Calculations on an O atom (bonded to 3 In and 1 Zn; 2.56 Å from the defect) at an O vacancy holding one H (charge +1; as H on metal; the missing O was bonded to 1 In and 2 Zn; nearest metals Zn at 1.5 Å, Zn at 1.6 Å, In at 2.5 Å, Ga at 2.9 Å and Zn at 3.4 Å) in low-density amorphous InGaZnO₄ (5.53 g/cm³) with r2SCAN (remark: not checked against measurements; a learned potential made the glass; without the cell's charged background, about 0.2 eV higher per unit of positive charge; with the core hole its sign may differ) yield an O 1s binding energy shift without final-state effects, relative to the O average in the defect-free film of 0.41 eV and an initial-state chemical shift of the O 1s XPS binding energy from the same atom's defect-free value of 0.14 eV.